First-principles data

Within HSE, Cu at an interstitial site next to Hf-site Ba in baddeleyite-type hafnium oxide (charge +1, spin 1, about C1 symmetry, nucleus: Hf with 7 O at 2.03 to 2.37 Å, 3.35 Å from the atom with the most spin) (remark: hardly checked against measurements for such a metal; the isotropic part lacks core polarization) is found to have a ¹⁷⁷Hf HFC principal value A_ii (lowest in magnitude) of -11.1 MHz, an intermediate-magnitude principal value of the ¹⁷⁷Hf hyperfine tensor of -11.8 MHz and a ¹⁷⁷Hf principal hyperfine coupling constant (largest in magnitude) of -12.2 MHz.